First-principles data

The (101) surface of BaRh2GeP (space group I4mm) (ending in Ge over Rh) was studied in DFT-r2SCAN, where its work function equals 4.15 eV.